DFT results

formula	space group	theory	theoretical electronic band gap [eV]
Mg6SeS5	P-62m	TASK	5.23